Calculated properties

monoclinic Al3InN4(010) surface [Cm], 4.8 Å thin film | HSE06 | E_vac − E_VBM 5.89 eV